DFT results

compound, case, theory, remark, energy relative to 0.5 rock-salt SrO + 0.5 rock-salt BaO [meV per formula unit]
(111) SrO/BaO superlattice in the rock-salt structure, "2 and 2 cation planes in turn, stress-free", DFT (PBEsol), not checked against measurements, 41.0